DFT results

A sheet of HfSnSe4 (+1% biaxial strain in its plane) was studied in CHGNet 0.3.0 (machine-learned potential), where its energy relative to the unstrained cell equals 0.622 meV/atom and its mean in-plane stress, positive in tension equals 0.237 N/m. Within DFT (PBE), AuNaF4 (space group I4/mcm) (biaxially strained by +1% in the (110) plane) is found to have an energy relative to the unstrained cell of 0.516 meV/atom and a mean in-plane stress, positive in tension of 0.594 GPa. ordered GeTe0.25Se0.75 (space group R3m) (uniaxial ε_[0001] = +3.6%, ε_⊥ = 0) was studied in PET-MAD-S 1.6 (machine-learned potential) (remark: doubtful: it relaxed to a cell whose proportions differ from the given one's by over 8%), where its energy relative to the unstrained cell equals 1.961 meV/atom and its uniaxial stress, positive in tension equals 0.621 GPa. AlIn6As4Sb3 (space group Imm2) (biaxially strained by +1% in the (001) plane) was studied in SevenNet-l3i5+D3(BJ) (machine-learned potential), where its energy relative to the unstrained cell equals 1.117 meV/atom and its mean in-plane stress, positive in tension equals 0.584 GPa. Within SevenNet-l3i5 (machine-learned potential), TaZrYLu (space group Pmm2) (biaxially strained by -0.75% in the (001) plane) is found to have an energy relative to the unstrained cell of 1.134 meV/atom and a mean in-plane stress, positive in tension of -0.964 GPa. Within DFT (PBEsol), ordered Hf0.5Zr0.5O2 (space group P21) (biaxially strained by +2.4% in the (001) plane) (remark: doubtful) is found to have an energy relative to the unstrained cell of 16.68 meV/atom. MgLi (space group P-6m2) (biaxially strained by -1.5% in the (10-10) plane) was studied in MEAM (force field), where its energy relative to the unstrained cell equals 0.836 meV/atom and its mean in-plane stress, positive in tension equals -0.461 GPa. Within Stillinger-Weber (force field), ordered Hg0.5Zn0.5S (space group P63mc) (uniaxial ε_[11-20] = +2.4%, ε_⊥ = 0) is found to have an energy relative to the unstrained cell of 5.074 meV/atom and a uniaxial stress, positive in tension of 3.017 GPa. LiC6 (space group P6/mmm) (-3% biaxial strain in the (0001) plane) was studied in PET-OMAD-S (machine-learned potential), where its energy relative to the unstrained cell equals 53.88 meV/atom and its mean in-plane stress, positive in tension equals -36.51 GPa. PdAu (space group R-3m) (+2.25% biaxial strain in the (0001) plane, other dimensions held) was studied in EAM (force field), where its energy relative to the unstrained cell equals 17.68 meV/atom and its mean in-plane stress, positive in tension equals 7.447 GPa. Within DFT (PBE), Zn3As2 (space group Ia-3) (biaxially strained by -1% in the (001) plane) is found to have an energy relative to the unstrained cell of 1.203 meV/atom and a mean in-plane stress, positive in tension of -0.831 GPa. NiFe7 (space group C2/m) (biaxially strained by +1% in the (001) plane) was studied in PET-OMat-S (machine-learned potential), where its energy relative to the unstrained cell equals 2.277 meV/atom and its mean in-plane stress, positive in tension equals 3.112 GPa. Within PBE+D3(BJ), ordered W0.5Mo0.5S2 (space group P-6m2) (uniaxial strain ε = +3.6% along [0001]) is found to have an energy relative to the unstrained cell of 3.285 meV/atom and a uniaxial stress, positive in tension of 1.690 GPa. Within r2SCAN+rVV10, Sc2Ge2Te5 (space group P-3m1) (biaxially strained by -1% in the (11-20) plane) is found to have an energy relative to the unstrained cell of 1.609 meV/atom and a mean in-plane stress, positive in tension of -0.845 GPa. Within PBE+D3, cinnabar-type HgO (uniaxial ε_[1-100] = +1.5%, ε_⊥ = 0) is found to have an energy relative to the unstrained cell of 0.947 meV/atom and a uniaxial stress, positive in tension of 1.198 GPa. Within DFT-LDA, FeOCl-type TiNBr (biaxially strained by -1.5% in the (001) plane) is found to have an energy relative to the unstrained cell of 6.276 meV/atom and a mean in-plane stress, positive in tension of -4.028 GPa.